Calculated properties

Formula & Space group & System & Functional & Remark & Result \\
\hline
amorphous phase of As$_2$Se$_3$ & - & reaction Se-Se + H2O → Se-OH + H-Se of one molecule with one Se-Se bond, at one 2.36 Å bond picked for a low transition state, with the attacked Se bonded to 1 Se and 1 As, and the leaving Se to 1 Se and 1 As at an angle of 99° to the bond, with the molecule beside it, before it reacts & r²SCAN+rVV10 & a learned potential made the glass & Bader charge of the attacked Se -0.17 e; Bader charge of the leaving Se -0.18 e; Bader charge of the molecule's O -1.27 e; Bader charge of the transferred H 0.61 e \\
SiCl2 adsorbed on Si-terminated HfSi(210) (axes b < c < a) & - & - & r²SCAN+rVV10//rev-vdW-DF2 & the same calculation in rev-vdW-DF2 missed its lab check on binding energies & harmonic free energy of adsorption at 10 Pa (200 °C) -1.55 eV; harmonic free energy of adsorption at 10 Pa (300 °C) -1.29 eV; harmonic free energy of adsorption at 10 Pa (400 °C) -1.04 eV \\
InP & F$\bar{4}$3m & substitutional Fe on the In site at the In-core 90° Shockley partial, Burgers vector 1/6⟨112⟩, line along ⟨110⟩, glide plane (111), core structure: glide set, with the double-period reconstruction, one defect per 16.7 Å of line & HSE06 on r²SCAN geometries & not checked against measurements; includes the potential of a charged line, which depends on the cell & transition level above the bulk valence band (+1/-1, at the core) 1.24 eV \\
amorphous In-Ga-Zn-O (In:Ga:Zn = 5:1:6) & - & O atom (bonded to 3 In and 1 Zn at 2.01 to 2.55 Å), sample 6, generated by quenching, no defect introduced & r²SCAN with semicore states & such values missed their lab check; a learned potential made the glass & quadrupole coupling C_Q of ¹⁷O 1.02 MHz \\
Si vacancy near the Si$_2$N$_2$O/Si(001) interface & - & 5.0 Å from interface 2 into the Si, bonded to 4 Si atoms & hybrid DFT (HSE06) & one site in one model; one charge is only metastable; a nearby site is lower; a lower state of another sort isn't counted; its rebonding leaves an atom further out short of a bond; not converged with the cell's size; this method missed its lab check & vertical level above valence band of Si (charge +2 to +1) 0.17 eV; relaxation energy after the vertical transition (charge +2 to +1) 0.24 eV; vertical level above valence band of Si (charge +1 to +2) -0.24 eV; relaxation energy after the vertical transition (charge +1 to +2) 0.17 eV; mass-weighted displacement ΔQ between the charge states (+2/+1) 2.4 amu^½ Å \\
Si vacancy near the SiO$_2$ interface on both polar faces of 4H-SiC (model 4) & - & in 4H-SiC at a depth of 6.4 Å from its C-face (000$\bar{1}$) interface with SiO$_2$ (no. 2), 4 C in the site's first shell & DFT (r2SCAN) & one site in one model; the same calculation in HSE06 missed its lab check & effective correlation energy U (charge -2) 0.37 eV; effective correlation energy U (charge -3) 0.47 eV \\
Mo$_3$Si & Pm$\bar{3}$n & vacancy-mediated Cr diffusion, on the Mo sublattice, in a pair with one Mo vacancy & optB86b-vdW on r²SCAN geometries & not checked against measurements & solute-vacancy binding energy (positive if they attract) 0.02 eV \\
adsorbate-free Cu(111) & - & B atom (in BCl2; bonded to 2 Cl, and to 3 Cu of the surface) of the adsorbed product of the step BCl3 → BCl2* + Cl*, areal coverage of 1.14 per square nanometer & PBEsol ΔSCF on r²SCAN+rVV10 geometries & not checked against measurements; the product may have lower forms & core-level B 1s binding-energy shift (relative to B bonded to 3 Cl in gaseous BCl3, after adding the adsorbate-free surface's work function) -4.46 eV \\
initially bare α-MoO3(010), after adsorbing 7.0 HBr per nm² & - & 1.29 nm² cell & HSE06//r²SCAN+rVV10 & a rebuilt layer, which a real surface needn't reach; the slab may be too thin & shift of the vacuum level from the unmodified surface (against the potential deep in the slab) -1.39 eV \\
gallium zinc oxide (amorphous, 5 Ga per 1 Zn) & - & 11 O atoms (those within 4 Å of the defect) at interstitial H (charge -1; as H on metal; nearest metals Ga at 1.6 Å, Ga at 2.3 Å, Ga at 2.8 Å, Ga at 2.9 Å and Zn at 3.0 Å) & DFT (r2SCAN) & not checked against measurements; a learned potential made the glass; usually not the lowest form at this charge; without the cell's charged background, about 0.2 eV higher per unit of positive charge & mean initial-state O 1s binding-energy shift (relative to the same atoms without the defect) -0.28 eV \\
the aqueous cleavage of the Si-Si bond of SiHF2-SiH3 (a cluster model of silicon) by acid hydrolysis with H3O⁺ & - & 3 further explicit waters, etchant at 1 mol/L, associative path & DLPNO-CCSD(T)/CBS//B3LYP-D4 plus ωB97M-V/SMD solvation & this method missed its lab check; probably too high, as the hydronium must stay beside the bond & Gibbs energy of the reactant complex relative to the separated reactants (25 °C) 37.7 kJ/mol; Gibbs energy of the first transition state relative to the separated reactants (Si-O forms and H transfer, 25 °C) 118.2 kJ/mol; Gibbs energy of the intermediate relative to the separated reactants (adduct, 25 °C) 86.3 kJ/mol; Gibbs energy of the second transition state relative to the separated reactants (Si-Si breaks and H transfer, 25 °C) 164.9 kJ/mol; Gibbs energy of the product complex relative to the separated reactants (25 °C) -69.2 kJ/mol \\
a-InGaZnO$_4$ at a low density of 5.53 g/cm³ & - & Zn atom (neighbours O at 1.91, 1.96 and 2.17 Å; H at 1.59 Å; nearest metal In at 2.96 Å; 1.59 Å from the defect) at two interstitial H from a split H2 (charge 0; as one H on metal and a hydroxyl; the metals nearest to either H are Zn at 1.6 Å, Ga at 2.4 Å, Zn at 2.5 Å, Ga at 2.6 Å and Zn at 2.7 Å) & DFT (r2SCAN) & such values missed their lab check; a learned potential made the glass & quadrupole coupling C_Q of ⁶⁷Zn 37.0 MHz; field-gradient asymmetry η 0.42 \\